Calculated properties

Formula & Space group & Case & Method & Work function [eV] \\
\hline
AlGa2Lu(0 1 0) surface & Cmcm, #63 & - & DFT-r2SCAN & 4.54 \\
YNaB8(2 2 1) surface & Cmmm, #65 & - & DFT-r2SCAN & 3.51 \\
NiSmP(10-14) surface & P63/mmc, #194 & spin-restricted & DFT-r2SCAN & 3.41 \\
AuCs2(1 0 5) surface & I4/mmm, #139 & - & r2SCAN+rVV10 & 1.89 \\
Ir2P (diiridium phosphide) & Fm-3m, #225 & (1 1 1)-oriented surface & DFT-r2SCAN & 5.00 \\
Zn2Pd3(5 1 1) surface & Cmmm, #65 & - & DFT-r2SCAN & 4.75 \\
LuCuZnAs2 & P2/m & (001) surface & DFT-r2SCAN & 3.96 \\
NiTcSc2(3 1 0) surface & Fm-3m, #225 & spin-restricted & r2SCAN+rVV10 & 3.47 \\
MgCu2-type Pd2Ba(3 1 1) surface & - & - & r2SCAN+rVV10 & 2.92 \\
Al4Zr2C5(0001) surface & R-3m, #166 & - & r2SCAN+rVV10 & 4.29 \\
Pb3Sc(3 3 1) surface & Pm-3m, #221 & - & DFT-r2SCAN & 3.76 \\
Ti4VC5 & I4/m & (001) surface & DFT-r2SCAN & 4.24 \\